Simulation summary

IrRuCo2 (space group P4/mmm) (on the lattice of TaRuCo2) was studied in GGA-PBE, where its intraband plasma frequency ω_p (E ∥ c) equals 6.717 eV, its bulk resistivity × MFP, directional mean equals 5.016 10⁻¹⁶ Ω m², its ab-plane ρ × λ equals 5.015 10⁻¹⁶ Ω m² and its ρ × λ parallel to the c axis equals 5.019 10⁻¹⁶ Ω m².
Within GGA-PBEsol, L10 NiFe is found to have an intraband plasma frequency ω_p (E ∥ c) of 6.373 eV, a bulk resistivity × MFP, directional mean of 6.976 10⁻¹⁶ Ω m², an ab-plane ρ × λ of 6.660 10⁻¹⁶ Ω m² and a ρ × λ parallel to the c axis of 7.708 10⁻¹⁶ Ω m².
CoAl (space group P63/mmc) (on the lattice of CoCu) was studied in GGA-PBE, where its intraband plasma frequency ω_p (E ∥ c) equals 7.825 eV, its bulk resistivity × MFP, directional mean equals 6.723 10⁻¹⁶ Ω m², its ab-plane ρ × λ equals 10.18 10⁻¹⁶ Ω m² and its ρ × λ parallel to the c axis equals 4.003 10⁻¹⁶ Ω m².
Al₃N₂As (space group P3m1) was studied in GGA-PBE (remark: doubtful), where its intraband plasma frequency ω_p (E ∥ c) equals 3.447 eV and its ρ × λ parallel to the c axis equals 27.25 10⁻¹⁶ Ω m².
Within PBE+D3(BJ), vanadium diselenide (space group P3̄m1) (remark: doubtful) is found to have an intraband plasma frequency ω_p (E ∥ c) of 2.327 eV and a ρ × λ parallel to the c axis of 31.31 10⁻¹⁶ Ω m².
Within GGA-PBEsol, CoFe (space group P4/mmm) (on the lattice of CoPt) is found to have an intraband plasma frequency ω_p (E ∥ c) of 6.095 eV, a bulk resistivity × MFP, directional mean of 6.253 10⁻¹⁶ Ω m², an ab-plane ρ × λ of 5.814 10⁻¹⁶ Ω m² and a ρ × λ parallel to the c axis of 7.366 10⁻¹⁶ Ω m².
Within GGA-PBEsol, tantalum titanium carbide (TaTiC) (space group P3m1) (remark: doubtful) is found to have an intraband plasma frequency ω_p (E ∥ c) of 4.418 eV.
Within GGA-PBEsol, intermetallic CoPtNi (space group P3m1) is found to have an intraband plasma frequency ω_p (E ∥ c) of 5.443 eV, a bulk resistivity × MFP, directional mean of 5.992 10⁻¹⁶ Ω m², an ab-plane ρ × λ of 5.064 10⁻¹⁶ Ω m² and a ρ × λ parallel to the c axis of 9.460 10⁻¹⁶ Ω m².